* Sb2Te (P-3m1): r2SCAN+rVV10 total magnetic moment per atom 0.0 μB per atom
* Li2HfTiIr2GeSi (P-4m2): HSE06 hybrid DFT calculated smallest direct gap 2.37 eV
* K3In13As10 (R3m), temperature: 300: Boltzmann equation in PET-MAD, on a structure that the potential relaxed and DFT didn't relative weight of the Wigner coherence term in κ_lat at 300 K (BTE with an ML interatomic potential) 24.28 %, four-phonon scattering fraction for heat-carrying phonons at 300 K (BTE, MLIP) 15.0 %, phonon mean-free-path at a normalised accumulated thermal conductivity of 0.5 at 300 K (Peierls–Boltzmann equation, ML interatomic potential) 22.7 nm, a-axis lattice thermal conductivity at 300 K (BTE, machine-learned potential) 0.76 W/(m·K), κ_lat along the b axis at 300 K from the phonon Boltzmann equation with a machine-learned potential 0.76 W/(m·K), lattice contribution to the c-axis thermal conductivity at 300 K from Boltzmann transport theory with a machine learning potential (MLP) 0.78 W/(m·K)
* V3MoN4 (P6_3/mmc): r2SCAN meta-GGA density 7.02 g/cm^3, energy relative to competing phases 51 meV/atom, cohesive energy (E_coh) 5.96 eV/atom, DOS at EF 0.32 per eV per atom
* RbLi2I2Br (Pmn21): HSE06 hybrid DFT calculated smallest direct gap 5.10 eV
* BiInO2 (P6_3/mmc): r2SCAN with spin-orbit coupling signed inversion gap at the r2SCAN level (positive if normal, negative if inverted) 0.26 eV
* ScWMoB6 (P3m1): r2SCAN meta-GGA total magnetic moment per atom 0.0 μB per atom
* Cs2SbAs (P2_12_12_1), temperature: 300: r2SCAN+rVV10 lattice thermal conductivity along the c axis at 300 K (BTE, r2SCAN) 0.21 W/(m·K)